Simulation summary

When the reaction Rh(EtCp)(chd)* → Rh(cyclo[CH2CHCHCHCHCH])(EtCp)* + H* on Rh(100) (chd: 1,3-cyclohexadiene) is calculated with harmonic transition-state theory on optB88-vdW//rev-vdW-DF2 (remark: the same calculation in rev-vdW-DF2 missed its lab check on barriers; a lower path, on which other bonds change too, may exist), the log10(k_f/s⁻¹) at 200 °C is 2.2, the log10(k_f/s⁻¹) at 300 °C is 4.0, the log10(k_f/s⁻¹) at 400 °C is 5.3 and the log10 γ at 300 °C, γ = reaction probability per gas-surface collision is 0.0.

When CH3CH2OH* → CH3CHOH* + H* on acac-precovered Mo(110) (2.3 acac/nm²) (1.75 nm² cell, acac: acetylacetonate) is calculated with harmonic transition-state theory on rev-vdW-DF2 (remark: this method missed its lab check on clean surfaces' barriers; the layer has a lower arrangement that the search missed), the log10(k_f/s⁻¹) at 200 °C is 2.8, the log10(k_f/s⁻¹) at 300 °C is 4.5, the log10(k_f/s⁻¹) at 400 °C is 5.7 and the 300 °C reverse rate constant per site at unit coverages, log10(k/s⁻¹) is 3.4.